Crystal  Case  Theory  Remark  log10 of the W(110)/Si3N4 uptake rate ratio at 150 °C  log10 of the W(110)/Si3N4 uptake rate ratio at 250 °C  log10 of the W(110)/Si3N4 uptake rate ratio at 350 °C
bare W(110) vs. amorphous Si3N4, NH2 and NH densities 4.3 and 4.3 nm⁻²  initial uptake of HfI4 after the inhibitor aniline (100 Pa; a layer with a one-molecule gap in each cell wherever it stays), precursor partial pressure 10 Pa  transition-state theory on rev-vdW-DF2//r²SCAN+rVV10 (no better than guessing on published processes)  this method missed its lab check on sticking probabilities; first steps on ideal surfaces, not a film's selectivity; one patch of a glass that a learned potential made; the slab has a lower form; this approach missed its lab check on selectivity; uptake on Si3N4 may be too high; uptake on W(110) may be too high  0.0  0.0  0.0